{"compound": "InGa3As3Sb (010)", "space_group": "Cm", "system": "d_slab = 4.2 Å", "method": "WC", "remark": "doubtful: it includes the strain energy of another functional's geometry", "surface energy σ [J/m²]": 0.46}
{"compound": "gallium aluminum phosphide Ga2AlP3", "space_group": "P3m1", "system": "(11-20)-oriented surface, d_slab = 7.8 Å", "method": "PET-OMAD-S (machine-learned potential)", "surface energy σ [J/m²]": 0.92}
{"compound": "Ti-Mo compound TiMo4", "space_group": "Fmmm", "system": "(010)-oriented surface, d_slab = 6.8 Å", "method": "EAM (force field)", "surface energy σ [J/m²]": 2.00}
{"compound": "C11b Hf2Cu (001)", "system": "d_slab = 5.5 Å", "method": "PBEsol", "surface energy σ [J/m²]": 2.67}
{"compound": "Ga3As2Sb (11-20)", "space_group": "P3m1", "system": "d_slab = 4.1 Å", "method": "SevenNet-0 (machine-learned potential)", "surface energy σ [J/m²]": 0.35}
{"compound": "magnesium cadmium zinc oxide Mg2CdZnO4", "space_group": "R3m", "system": "(11-20)-oriented surface, d_slab = 4.7 Å", "method": "MACE-MPA-0+D3(BJ) (machine-learned potential)", "surface energy σ [J/m²]": 1.80}
{"compound": "SiTiN2 (11-20)", "space_group": "R-3m", "system": "d_slab = 8.3 Å", "method": "SevenNet-l3i5 (machine-learned potential)", "surface energy σ [J/m²]": 2.17}
{"compound": "molybdenum nitride MoN", "space_group": "P6_3/mmc", "system": "(11-20)-oriented surface, d_slab = 5.6 Å", "method": "PBE", "remark": "doubtful: it includes the strain energy of another functional's geometry", "surface energy σ [J/m²]": 2.36}
{"compound": "SnGeS2 (010)", "space_group": "Cm", "system": "d_slab = 3.9 Å", "method": "LDA", "surface energy σ [J/m²]": 0.29}
{"compound": "Nb-Mo compound NbMo", "space_group": "Cmmm", "system": "(010)-oriented surface, d_slab = 11.5 Å", "method": "PBE", "surface energy σ [J/m²]": 2.45}
{"compound": "fluorite-type CoSi2 (111)", "space_group": "Fm-3m", "system": "d_slab = 15.3 Å", "method": "RPBE", "remark": "doubtful: it includes the strain energy of another functional's geometry", "surface energy σ [J/m²]": 1.29}
{"compound": "Fe-Pd compound FePd", "space_group": "P6_3/mmc", "system": "(10-10)-oriented surface, d_slab = 4.6 Å", "method": "PBE", "remark": "doubtful: it includes the strain energy of another functional's geometry", "surface energy σ [J/m²]": 1.47}
{"compound": "InGaNAs", "space_group": "P3m1", "system": "(11-20) surface, 7.5 Å film", "method": "PBEsol", "surface energy σ [J/m²]": 0.53}
{"compound": "Li2AuP", "space_group": "P63/mmc", "system": "(0001) surface, 3.9 Å film", "method": "LDA", "remark": "doubtful: it includes the strain energy of another functional's geometry", "surface energy σ [J/m²]": 0.50}
{"compound": "TiO2", "space_group": "Pnma", "system": "(010) surface, 5.5 Å film", "experiment": "TiO2 (rutile, P42/mnm): mean surface energy 2.2 J/m² (calorimetry)", "method": "RPBE+U", "remark": "doubtful: it includes the strain energy of another functional's geometry", "surface energy σ [J/m²]": 0.23}
{"compound": "SnSiO4 (110)", "space_group": "I4_1/amd", "system": "d_slab = 7.0 Å", "method": "MACE-MPA-0 (machine-learned potential)", "surface energy σ [J/m²]": 0.98}
{"compound": "B2 RuTi (110)", "system": "d_slab = 13.1 Å", "method": "revPBE", "remark": "doubtful: it includes the strain energy of another functional's geometry", "surface energy σ [J/m²]": 2.47}
{"compound": "IrPtSi2", "space_group": "Pmn21", "system": "(100) surface, 5.3 Å film", "method": "PET-OMat-S (machine-learned potential)", "surface energy σ [J/m²]": 1.77}
{"compound": "corundum-type Ga2O3 (0001)", "system": "d_slab = 9.0 Å", "method": "SevenNet-l3i5 (machine-learned potential)", "surface energy σ [J/m²]": 0.85}
{"compound": "HfN", "space_group": "P63/mmc", "system": "(10-10) surface, 8.1 Å film", "method": "vdW-DF-C09", "remark": "doubtful: it includes the strain energy of another functional's geometry", "surface energy σ [J/m²]": 2.73}
{"compound": "Ga2NAs", "space_group": "R3m", "system": "(11-20) surface, 5.4 Å film", "method": "PBEsol", "surface energy σ [J/m²]": 0.52}
{"compound": "zincblende FeN (110)", "system": "d_slab = 7.4 Å", "method": "r²SCAN", "remark": "doubtful", "surface energy σ [J/m²]": 1.77}
{"compound": "hafnium titanium oxide HfTiO4", "space_group": "I-4m2", "system": "(100)-oriented surface, d_slab = 5.8 Å", "method": "PBE", "remark": "doubtful: it includes the strain energy of another functional's geometry", "surface energy σ [J/m²]": 0.74}
{"compound": "Al2BN3 (100)", "space_group": "Cmc2_1", "system": "d_slab = 4.5 Å", "method": "LDA", "remark": "doubtful: it includes the strain energy of another functional's geometry", "surface energy σ [J/m²]": 3.02}